Calculated properties

With r2SCAN, we obtain for Ru substituting for Si in orthorhombic BeSiN2 in Pna21 (1 in 16) (remark: doubtful) a calculated widest gap in the density of states around EF of 1.976 eV.

Calculations on a (100) slab of CaRuCuSi2 in I-4m2, no. 119 (t_film = 9.9 Å) with N12 (remark: doubtful: it includes the strain energy of another functional's geometry) yield a specific surface energy of 1.6 J/m².